DFT results

| compound | space group | functional | volume per atom [Å^3/atom] |
|---|---|---|---|
| ThPt3B | P4mm | r²SCAN | 16.7 |